Computed values

When S$_3$SnSr (0 0 1) in #62 is calculated with r2SCAN+rVV10, the γ$_{surf}$ is 0.6 J m-2.
We ran r2SCAN+U on AlCrO$_8$W$_2$ in #13 and found that its density ρ is 7.74 g/cc and its signed distance to the hull of all other phases (positive above) is 48 meV atom⁻¹.